Calculated properties

compound, symmetry, theory, result
monoclinic Au2In3La2, No. 12, r2SCAN meta-GGA, mean Bader charge (La) 1.47 e; mean Bader charge (Au) -1.30 e; mean Bader charge (In) -0.11 e
tetragonal AuCaGa2Ir, No. 129, r2SCAN meta-GGA, shear modulus 17.0 GPa; Young's modulus 48.5 GPa; Poisson ratio 0.42; density 9.79 g/cm³; hydrostatic bulk modulus 104 GPa; universal anisotropy index 1.5
cubic IrMgO6Sr2, No. 225, r2SCAN meta-GGA, density 6.60 g/cm³
orthorhombic Ba2MnScTe5, No. 36, r2SCAN+rVV10, nearest neighbours (Mn–Te) 2.61 Å; nearest neighbours (Sc–Te) 2.85 Å; nearest neighbours (Ba–Te) 3.43 Å